| Crystal | Space group | Case | Functional | Remark | Result |
|---|---|---|---|---|---|
| MgV2O2F8 | C2/m | - | r2SCAN+rVV10 | - | ΔH_f -3.1 eV per atom |
| Pb3SrNaB3N6 | R-3m, No. 166 | - | PET-OMAD-S (machine-learned potential) | - | Voigt–Reuss–Hill shear modulus 59.06 GPa; VRH-averaged elastic modulus E 142.5 GPa; highest Γ-point phonon frequency of the simulation cell 1650 1/cm; isotropic Poisson ratio (VRH) 0.206; longitudinal sound velocity v_l (polycrystalline) 4.886 km/s; S-wave velocity of the polycrystalline material 2.973 km/s |
| CuNaK2F6 | Fm-3m, No. 225 | - | DFT (r2SCAN) | not the ground state | ΔH_f -2.6 eV per atom |
| NbNiB2 | Pnma | Al substituting for Ni, 25% Al | r2SCAN+SOC | - | D(E) averaged from about 0.4 eV below to about 0.4 eV above E_F 0.289 states/eV per atom |
| TaPt2S2Se4 | Cm | neutral Pt vacancy (next to 1 S and 5 Se), 27-atom cell | HSE12 | - | D(E) averaged from about 0.4 eV below to about 0.4 eV above E_F 0.171 states/eV per atom |
| WTaN | P31m, No. 157 | C on the N site (site 2 of 2), substitution level 1/9 | DFT (PBEsol) | - | D(E) averaged from about 0.4 eV below to about 0.4 eV above E_F 0.498 states/eV per atom |
| CaSc4Zn5 | P4/mmm | - | DFT (r2SCAN) | - | ΔH_f -0.4 eV per atom |
| petedunnite (CaZnSi2O6) | C2/c | Fe substituting for Si, 1 in 8 | RS-DDH | - | calculated energy separation between the highest filled and lowest empty states 3.479 eV; net spin magnetisation per cell 4 μB; maximum local spin moment 3.234 μB |
| pyrochlore Ti2Gd2O7 | - | Hf on the Ti site, substitution level 1/8 | DFT (r2SCAN) | - | substitutional energy -1.1 eV |
| InPdBa (001) | P2_13, No. 198 | 10.7-Å-thick slab | PET-OMat-S (machine-learned potential) | - | surface energy per unit area 0.5 J/m2 |
| Ga2Al2InBP6 | Cm, No. 8 | - | hybrid DFT (HSE06) | - | crystallographic density D_x 3.548 g cm⁻³; mean nearest-neighbor separation 2.247 Å; lattice parameter a 19.89 Å; cell parameter along the b axis 3.804 Å; lattice constant c 6.619 Å; angle β between the conventional lattice vectors a and c 109.4 deg |
| Al3Ga3NAs5 | Pm, No. 6 | neutral Ga vacancy defect (site 3 of 3), 24 atoms per supercell | DFT (PBEsol) | - | D(E) averaged from about 0.4 eV below to about 0.4 eV above E_F 0.329 states/eV per atom |
| ilmenite-type ZnSiO3 | - | Ta on the Zn site, substitution level 1/8 | hybrid DFT (HSE06) | doubtful: it includes the strain energy of another functional's geometry | substitutional energy 2.6 eV |
| Zn2CuAg | I-4m2, No. 119 | neutral Ag-on-Zn antisite defect (site 1 of 2), relative to the pure elements, supercell of 36 atoms | DFT (PBEsol) | - | E_f 0.3 eV |
| PbInRh3S2 | R-3m, No. 166 | - | AM05 | - | D(E) averaged from about 0.4 eV below to about 0.4 eV above E_F 0.347 states/eV per atom |
| Sn2Ge3Se4Te (010) | Cm, No. 8 | 4.1-Å-thick slab | DFT (PBEsol) | - | ionization potential (IP) 4.8 eV |
| InRuZr6 (10-10) | R-3, No. 148 | 7.0-Å-thick slab | hybrid DFT (HSE06) | - | calculated band-gap energy 0.0 eV |
| Cu3Co3Ti2 | Fmmm, No. 69 | - | MACE-MPA-0 (machine-learned potential) | - | Voigt–Reuss–Hill shear modulus 77.74 GPa; VRH-averaged elastic modulus E 203.1 GPa; highest Γ-point phonon frequency of the simulation cell 295.1 1/cm; isotropic Poisson ratio (VRH) 0.306; longitudinal sound velocity v_l (polycrystalline) 5.917 km/s; S-wave velocity of the polycrystalline material 3.128 km/s |
| AsSe2 | C2/m | sheet, 1 layer | vdW-DF2 | doubtful: it includes the strain energy of another functional's geometry | ΔH_f 0.1 eV per atom |
| NaCl-type InSe | - | Nb on the In site, substitution level 1/16 | hybrid DFT (HSE06) | - | D(E) averaged from about 0.4 eV below to about 0.4 eV above E_F 0.356 states/eV per atom |
| Pt9Fe2V | P4/mmm, No. 123 | neutral vanadium vacancy defect, relative to the pure elements, supercell of 48 atoms | SOGGA11 | doubtful: it includes the strain energy of another functional's geometry | E_f 2.4 eV |
| CoHfSi | Pnma, No. 62 | Cd on the Hf site, substitution level 1/8 | hybrid DFT (HSE06) | - | substitutional energy 2.9 eV |
| Al4Ni3Ru (110) | P4/mmm, No. 123 | 4.2-Å-thick slab | DFT (PBEsol) | - | surface energy per unit area 2.0 J/m2 |
| AlCoRh2 | - | (11-20)-oriented film, ca. 8 Å thick, outermost aluminum exchanged for platinum | DFT (r2SCAN) | - | magnetic moment per atom 0.8 Bohr magnetons per atom |
| HfZrC | P3m1 | - | r2SCAN+SOC | doubtful: it includes the strain energy of another functional's geometry | ΔH_f -0.7 eV per atom |
| CoRh2 | - | (0001)-oriented film, slab thickness ca. 13 Å, Miller indices {111} in the underlying cubic lattice, Ru substitution at the outermost Rh positions | DFT (LDA) | - | D(E) averaged from about 0.2 eV below to about 0.2 eV above E_F 1.405 states/eV per atom; degree of spin polarisation around E_F -15.28 %; maximum local spin moment 1.587 μB |
| SnGa2I6 | R3, No. 146 | ultrathin sheet, 1 layer thick | DFT (LDA) | - | hole conductivity effective mass (directional harmonic mean) 2.111 m_0 |
| Sr2Au2PAs | P-6m2 | neutral Au vacancy (next to 3 As), 24-atom cell | DFT (PBEsol) | doubtful | net spin magnetisation per cell 0.319 μB; maximum local spin moment 0.034 μB |
| NiCoB2 | C2/m, No. 12 | - | HSEsol+SOC | - | volume per atom 8 A^3/atom |
| Au2Cu2SnBi | I4mm | Zn substituting for Au (next to 1 Au, 4 Bi, 4 Cu and 1 Sn), 1 in 10 | GAM | doubtful: it includes the strain energy of another functional's geometry | substitutional energy 0.2 eV |
| Ni2Co5Mn3 | P4/mmm, No. 123 | - | hybrid DFT (HSE06) | not the ground state | D(E) averaged from about 0.2 eV below to about 0.2 eV above E_F 0.289 states/eV per atom; degree of spin polarisation around E_F -31.64 %; maximum local spin moment 3.829 μB |
| GaSF | P3m1, No. 156 | ultrathin sheet, thickness of 2 layers | HSE06+D3(BJ) | doubtful | ionization potential (IP) 4.2 eV |